DFT results

We ran r2SCAN+rVV10 on PdPoI2 [No. 11] and found that its field gradient Vzz (Po) is -78.9 ×10²¹ V/m² and its field gradient's asymmetry (Po) is 0.33. When CdRh3Zr2 [No. 164] is calculated with DFT (r2SCAN), the field gradient Vzz (Zr) is 2.94 ×10²¹ V/m², the field gradient's asymmetry (Zr) is 0.00, the quadrupole coupling size (Zr) is 12.5 MHz, the highest NQR line (Zr) is 3.75 MHz, the field gradient Vzz (Cd) is -3.84 ×10²¹ V/m² and the field gradient's asymmetry (Cd) is 0.00. We ran r2SCAN+rVV10 on ZrRb2As2 [No. 72] and found that its field gradient Vzz (Rb) is -3.19 ×10²¹ V/m², its field gradient's asymmetry (Rb) is 0.86, its quadrupole coupling size (Rb) is 10.3 MHz, its highest NQR line (Rb) is 5.75 MHz, its field gradient Vzz (Zr) is -10.1 ×10²¹ V/m² and its field gradient's asymmetry (Zr) is 0.16. When GaFe5 [No. 12] is calculated with DFT (r2SCAN), the field gradient Vzz (Ga) is 0.33 ×10²¹ V/m², the field gradient's asymmetry (Ga) is 0.86, the quadrupole coupling size (Ga) is 1.36 MHz and the highest NQR line (Ga) is 0.756 MHz. We ran r2SCAN+rVV10 on C11H6AgNO4 [No. 2] and found that its field gradient Vzz (Ag) is 11.5 ×10²¹ V/m², its field gradient's asymmetry (Ag) is 0.86, its field gradient Vzz (N) is -6.84 ×10²¹ V/m², its field gradient's asymmetry (N) is 0.06, its quadrupole coupling size (N) is 3.38 MHz and its highest NQR line (N) is 2.58 MHz. We ran r2SCAN+rVV10 on AlGaZnTe2Se2 [No. 5] and found that its field gradient Vzz (Zn) is -1.06 ×10²¹ V/m², its field gradient's asymmetry (Zn) is 0.47, its quadrupole coupling size (Zn) is 3.11 MHz, its highest NQR line (Zn) is 0.897 MHz, its field gradient Vzz (Ga) is -1.06 ×10²¹ V/m² and its field gradient's asymmetry (Ga) is 0.39. We ran DFT (r2SCAN) on Ga2AgPd8 [No. 12] and found that its field gradient Vzz (Ag) is -3.25 ×10²¹ V/m², its field gradient's asymmetry (Ag) is 0.10, its field gradient Vzz (Ga) is -6.72 ×10²¹ V/m², its field gradient's asymmetry (Ga) is 0.44, its quadrupole coupling size (Ga) is 27.8 MHz and its highest NQR line (Ga) is 14.3 MHz. We ran DFT (r2SCAN) on Ag3Pd2Sr4 [No. 12] and found that its field gradient Vzz (Pd) is 8.38 ×10²¹ V/m², its field gradient's asymmetry (Pd) is 0.53, its quadrupole coupling size (Pd) is 134 MHz and its highest NQR line (Pd) is 38.2 MHz. When NbTaB3 [No. 63] is calculated with DFT (r2SCAN), the field gradient Vzz (Ta) is 4.77 ×10²¹ V/m², the field gradient's asymmetry (Ta) is 0.91, the quadrupole coupling size (Ta) is 366 MHz, the highest NQR line (Ta) is 71.5 MHz, the field gradient Vzz (Nb) is 4.53 ×10²¹ V/m² and the field gradient's asymmetry (Nb) is 0.34. We ran DFT (r2SCAN) on Ir2HfSi2 [No. 129] and found that its field gradient Vzz (Hf) is 13.3 ×10²¹ V/m², its field gradient's asymmetry (Hf) is 0.00, its quadrupole coupling size (Hf) is 1085 MHz and its highest NQR line (Hf) is 233 MHz. We ran DFT (r2SCAN) on Rh5Mg2SiB2 [No. 127] and found that its field gradient Vzz (B) is 0.11 ×10²¹ V/m², its field gradient's asymmetry (B) is 0.70, its quadrupole coupling size (B) is 0.110 MHz and its highest NQR line (B) is 0.059 MHz. We ran DFT (r2SCAN) on InAgSr4 [No. 15] and found that its field gradient Vzz (Ag) is 6.08 ×10²¹ V/m², its field gradient's asymmetry (Ag) is 0.09, its field gradient Vzz (In) is 10.3 ×10²¹ V/m², its field gradient's asymmetry (In) is 0.22, its quadrupole coupling size (In) is 192 MHz and its highest NQR line (In) is 31.8 MHz.